At the hybrid DFT (HSE06) level, orthorhombic In4Te3 [Pnnm, #58] shows a total magnetic moment per atom of 0.00 Bohr magnetons per atom.
According to hybrid DFT (HSE06), GaAlTe2Se [Cc] has a total magnetic moment per atom of 0.00 Bohr magnetons per atom.
According to r²SCAN+U, monoclinic SrMnP2O7 [P2_1/c, #14] has a total magnetic moment per atom of 0.00 Bohr magnetons per atom.
At the DFT (r2SCAN) level, triclinic Ga14AlTiO24 [P1, #1] (remark: the magnetic order is undecided) shows a total magnetic moment per atom of 0.02 Bohr magnetons per atom.